Calculated properties

a-InGaZnO4 (cooling rate 3 K/ps), nearest metal to an H on metal at an O vacancy holding one H (charge +1) | LAK on r²SCAN geometries (remark: such values missed their lab check; a learned potential made the glass; some sites include a lasting rearrangement of the glass) | highest gallium-71 quadrupolar coupling magnitude C_Q across 10 sites where the atom is gallium: 21.7 MHz | 1σ site-to-site scatter of the unsigned ⁷¹Ga quadrupole coupling C_Q (e²qQ/h) for 10 sites where the atom in question is Ga: 3.9 MHz